compound  functional  remark  result
crystalline Ir₃Nb deposited on a-ZrO₂, with 7 interfacial O atoms per nm²  r²SCAN with HSE06 band edges  a learned potential made the glass; doubtful  barrier height ΦBp 2.597 eV
GaN/Al0.375Ga0.625N on In0.3125Al0.6875N(10−10)  HSE06+SOC  this method failed a lab check: barrier for holes  valence band offset Ev(GaN) − Ev(Al₀.₃₇₅Ga₀.₆₂₅N) 0.215 eV